Computed values

compound	system	theory	remark	result
Si(110) with a monolayer of H (one on each outermost Si atom)	etch step (*Si)SiF3 + HF(g) + HF(g) → *SiH + HF(g) + SiF4(g) (HF breaking the last Si-Si back bond, with a second HF as the proton's relay; once the site has reacted with 2 HF), simulation box with 1.25 nm² in-plane area	RPBE//r2SCAN+rVV10	not checked against measurements	coadsorption energy E_coads of both reactant molecules (negative = bound) -0.21 eV
amorphous SiO₂ (4.1 OH/nm²)	etch step (*O)SiF3 + HF(g) + H2O(g) → *OH + H2O(g) + SiF4(g) (HF breaking the last Si-O back bond, with H2O as the proton's relay; once the site has reacted with 2 HF), reactant-state bonds at one Si centre: r(Si–F) = 1.57/1.57/1.57 Å, r(Si–O) = 1.59 Å, cell area = 1.45 nm²	ωB97M-V//r2SCAN+rVV10 with a CCSD(T) cluster correction	not checked against measurements; one patch of a glass that a learned potential made; one site of one small amorphous model; the surface is metastable, as it has a lower form	coadsorption energy of the two molecules before reaction (negative = bound) -1.30 eV; reaction energy ΔE = E(separated products) − E(separated reactants) -0.03 eV; reaction energy before product desorption, relative to the separated reactants -0.94 eV; combined desorption energy of the two gas-phase products 0.91 eV